| Crystal | Space group | Case | Method | Mean electron effective mass [m_e] |
|---|---|---|---|---|
| BiCsF₄ | R3̄m | external pressure of 6 GPa | PBEsol | 1.22 |
| Cl₂OSr₂ | Cmmm | in the Ba₂OCl₂ lattice | LDA | 0.41 |